DFT results

formula & space group & system & method & remark & result \\
\hline
GaIn₃TeSe₃ & Cm & substitutional Bi on the Te site (next to 3 In), substitution level 1/6 & r2SCAN+D3(BJ)-ATM & doubtful: it includes the strain energy of another functional's geometry & substitution energy 1.46 eV \\
SrSiO₃ & Pm-3m & substitutional Ca on the Sr site, substitution level 1/8 & PBEsol & - & theoretical widest gap near the Fermi level 3.081 eV; theoretical gap between filled and empty levels 3.081 eV \\